Task: estimate the DFT (r2SCAN) result for KAu(N3)4 (space group C2/c).
Answer: calculated Eg^dir (with SOC) 1.83 eV

Q: What does r2SCAN+rVV10 give for monoclinic CrV2S6 (space group P2/c)?
A: The C46 is 20.2 GPa.